DFT results

When a (001) slab of CeSbTe (approx. thickness 9 Å, S instead of the outermost Te) is calculated with PBEsol+SOC, the work function is 4.1 eV.

We ran PET-MAD-S 1.6 (machine-learned potential) on a neutral magnesium-site vacancy (V_Mg) in Ba-Mg-In compound BaMg4In8 [C2/m] (26-atom host supercell, chemical potentials taken from the elemental phases) and found that its defect formation energy is 0.5 eV.

When the (11-20) surface of Sr6Pt2Au [P-31m] (14.8 Å film) is calculated with r²SCAN+SOC, the work function is 2.6 eV.

When Na2PtI6 [R-3] is calculated with r²SCAN+D3(BJ), the mean electron mass is 1.59 electron masses.

We ran PBEsol+D3(BJ) on Bi2O2BrI [P4mm] and found that its mean electron mass is 0.35 electron masses.

We ran r2SCAN on a neutral hafnium-site vacancy (V_Hf) in HfTaSSe3 [P3m1] (24-atom host supercell) and found that its density of states within about 0.4 eV of the Fermi level is 0.602 states/eV per atom.

When platinum bismuth antimonide (Pt2BiSb) [P-6m2] is calculated with r2SCAN, the lattice constant a is 4.284 Å and the lattice constant c is 5.536 Å.

We ran r²SCAN+rVV10 on the Mn-Sn compound MnSn2 [I4/mcm] and found that its density of states within about 0.4 eV of the Fermi level is 0.595 states/eV per atom, its spin polarisation near the Fermi level is -35.91 % and its largest spin moment on one atom is 3.700 μB. Experiment gives it an ordered moment of 2.3 μB (tetragonal, for Mn, neutron diffraction).